DFT-HSE06 run on zinc-blende gallium(III) arsenide, substitutional Pt on the Ga site, charge -2, spin 1/2, about Cs symmetry, nucleus: Pt with 4 As at 2.41 to 2.42 Å, part of the defect and with the most spin (remark: transition-metal guests' couplings missed their lab check; the orbital term is left out, and may be large) finished: anisotropic ¹⁹⁵Pt hyperfine coupling constant b (A∥ = a + 2b) = 238 MHz
rev-vdW-DF2 run on elementary step *SiFI3 → *SiFI2 + *I on the Si/Ti-terminated (131) facet of TiSi2 (C54 structure, a < b < c) (remark: this method missed its lab check; it probably has a faster way to split; no saddle, as the path falls straight to the products; the top lies below the separated reactants or products) finished: E_a,app along the proposed path (gas-phase reactant as reference) = -2.73 eV
DFT-r2SCAN run on zinc-blende Si0.5Ge0.5, substitutional P on the Ge site next to an O interstitial defect, an ordered alloy, charge +1, Cs symmetry, atom: the defect's O, with 1 Si and 1 Ge as neighbours finished: highest single-atom vibrational wavenumber with all other atoms frozen = 916 cm-1, middle principal Einstein frequency of the atom with the rest of the lattice held fixed = 315 cm-1, single-atom vibrational frequency in the softest direction with all other atoms frozen = 145 cm-1
DD-PBE0 on HSE06 geometries run on rutile stannic oxide [P4_2/mnm, tetragonal], substitutional Cd on the Sn site, charge -1, spin 1/2, about C2h symmetry, nucleus: Cd with 6 O at 2.15 to 2.23 Å, part of the defect, 2.15 Å from the atom with the most spin finished: Voronoi spin population of the atom = 0.145 electrons